PBEsol predicts that Hf$_{2}$BiKO$_{6}$ [P4mm, #99] has a V/N of 14.1 A^3/atom.

r²SCAN gives Y2ScAu3O6 [C2/m] a static k value of 12.2.